First-principles data

We ran DFT (PBEsol) on a (11-20)-oriented surface of trigonal AlAsIn2Sb2 (space group P3m1) (4.4 Å slab) and found that its VBM depth below vacuum is 5.05 eV.
We ran DFT (PBE) on AgAl6 (space group R-3) and found that its electronic DOS in a window of about ±0.2 eV centered on the Fermi energy is 0.351 states/eV per atom.
When a 2D sheet of NbPtSSe5Sn is calculated with SCAN (remark: doubtful: it includes the strain energy of another functional's geometry), the formation energy per atom is -0.51 eV atom⁻¹.
When orthorhombic ordered W0.5Mo0.5Si2 (space group Pmmn) is calculated with PET-OMat-S (machine-learned potential), the cell volume per atom is 13.6 Å³/atom.
We ran DFT (PBE) on the (100) surface of GeSiO4 (space group Cmmm) (9.2 Å film) and found that its calculated band gap is 2.36 eV.
When monoclinic SSeSn (space group P21/m) is calculated with PBE+D3(BJ), the formation energy per atom is -0.46 eV atom⁻¹.
When the (10-10) surface of FeSe (space group P63/mmc) (12.9 Å film) is calculated with DFT (PBEsol), the net magnetic moment μ is 0.98 Bohr magnetons per atom.
When a (110)-oriented surface of tetragonal CHf2N (space group P4/mmm) (4.6 Å slab) is calculated with DFT (PBE), the ⟨dNN⟩ is 2.207 Å, the distance between the top and bottom atomic planes of the slab is 2.386 Å and the separation of the closest pair of atoms is 2.161 Å.
When a 2D sheet of rhombohedral SbScSeTe2 (space group R3m) (2-layer slab) is calculated with DFT-LDA (remark: doubtful), the CBM depth below vacuum is 5.77 eV.
When the (010) surface of BiSeCl (space group Pnma) (6.2 Å film) is calculated with PBEsol+D3(BJ), the calculated lowest direct band-gap energy E_dir is 1.473 eV.
When the (10-10) surface of InAlAs2 (space group P-3m1) (13.3 Å film) is calculated with DFT (PBEsol), the calculated band gap is 0.00 eV.
We ran DFT-LDA on a Sb substitutional on Si (Sb_Si) in orthorhombic silicon(IV) oxide (space group Pna21) (25% Sb-doped) and found that its total spin magnetic moment of the cell is 1 μB and its largest local spin magnetic moment μ_spin is 0.455 μB.
When hexagonal molybdenum monoarsenide (space group P63/mmc) is calculated with MACE-MPA-0 (machine-learned potential), the formation energy per atom is -0.20 eV atom⁻¹.
When Ge substituting for Si (next to 1 Mo, 6 Si, 4 Ti and 1 W) in Ti2WMoSi4 (space group Pmm2) (under +1.5% of biaxial strain in the (001) plane (on the ordered crystal's own axes), 25% Ge) is calculated with r2SCAN meta-GGA, the electronic DOS in a window of about ±0.4 eV centered on the Fermi energy is 0.418 states/eV per atom.
When the (110) surface of Fe2CoMn (space group P4/mmm) (3.9 Å film) is calculated with DFT (PBEsol), the electronic DOS in a window of about ±0.2 eV centered on the Fermi energy is 1.425 states/eV per atom, the spin polarisation near the Fermi level is -35.87 % and the largest local spin magnetic moment μ_spin is 2.916 μB.
When tetragonal CeGa2Pd2 (space group P4/nmm) is calculated with DFT (PBEsol), the calculated band gap is 0.00 eV.
When a vanadium substitutional on Hf in monoclinic hafnium germanate (space group C2/c) (1/4 substitution) is calculated with DFT (PBE), the lattice constant a is 6.884 Å, the lattice parameter b is 10.46 Å, the unit-cell parameter c is 4.866 Å, the ⟨d⟩ from the doped site to its 8 NNs is 2.129 Å and the relative change in mean atomic volume is -2.847 %.
When a Zn substitutional on Al (Zn_Al) in orthorhombic AlIrY (space group Imma) (25% Zn-doped) is calculated with DFT (PBEsol), the electronic DOS in a window of about ±0.4 eV centered on the Fermi energy is 0.609 states/eV per atom.
When bulk BN (cubic, F-43m) is measured, the band gap is 6.0 eV. We ran PBE0@PBE on the (110) surface of BN (space group F-43m) (6.4 Å film) and found that its calculated band gap is 4.45 eV.
When a (11-20)-oriented surface of trigonal ordered Hg0.5Zn0.5Te (space group P3m1) (9.0 Å slab) is calculated with HSE06 hybrid DFT, the calculated band gap is 1.88 eV.
We ran rev-vdW-DF2 on a 2D sheet of CdCl2-type cobaltous chloride (2-layer slab) and found that its VBM depth below vacuum is 6.39 eV.
We ran r2SCAN meta-GGA on a (001)-oriented surface of karrooite (magnesium dititanate) (space group Cmcm) (15.2 Å slab) (remark: doubtful: it includes the strain energy of another functional's geometry) and found that its E_surf is 1.41 J/m^2.
We ran DFT (PBEsol) on a Hf substitutional on Ti (Hf_Ti) (site 1 of 2) in tetragonal NbRu4TaTi2 (space group P4/mmm) (12.5% Hf-doped) and found that its electronic DOS in a window of about ±0.4 eV centered on the Fermi energy is 0.791 states/eV per atom.
When delafossite PdCoO2 (space group R-3m) is calculated with r2SCAN meta-GGA, the cell volume per atom is 10.2 Å³/atom.